Calculated properties

1. TlGaPaCl6 [P-31c]: HSE06 calculated band gap 3.39 eV
2. ScNi2RhB [P4/mmm]: r²SCAN calculated band gap 0.00 eV
3. InAl2CrSe6 [C2/c]: HSE06 calculated band gap 1.58 eV
4. Cd2SnCl8 [I-42m]: r²SCAN+rVV10 calculated band gap 3.52 eV
5. Rb2MgCdAs2 [P-4m2]: HSE06 calculated band gap 1.19 eV
6. CsTlV2Br8 [R-3]: HSE06 calculated band gap 2.98 eV
7. SrCa5Te6 [C2/m]: HSE06 calculated band gap 2.31 eV
8. LiAmTi2O6 [Pmc21]: HSE06 calculated band gap 3.21 eV
9. SrMnF6 [P-31c]: HSE06 calculated band gap 5.69 eV
10. AgAsOF4 [P21/c]: r²SCAN calculated band gap 2.19 eV
11. CoPd4Pt4 [I4/mmm]: r²SCAN calculated band gap 0.00 eV
12. BiCu2F8 [I422]: r²SCAN calculated band gap 0.00 eV